Calculated properties

LAK ΔSCF on r²SCAN geometries run on amorphous multicomponent oxide with In, Ga and Zn cations in a mole ratio of 3:2:1, O atom (neighbours In at 2.13 Å (which has 4 O), In at 2.25 Å (5 O), In at 2.27 Å (5 O), In at 2.39 Å (6 O), In at 2.63 Å (4 O); 3.08 Å from the defect) at an O vacancy holding one H (charge -1; as H on metal; the missing O was bonded to 2 In and 1 Zn; nearest metals In at 2.0 Å, Zn at 2.3 Å, In at 2.5 Å, Ga at 2.8 Å and Ga at 3.4 Å) (remark: not checked against measurements; a learned potential made the glass; it may ionize in a larger cell; metals trap two of the electrons, and in HSE06 such forms are almost never as stable as charge +1; without the cell's charged background, about 0.2 eV higher per unit of positive charge) finished: O 1s chemical shift in binding energy, referenced to the average of all O sites in the defect-free film = -0.67 eV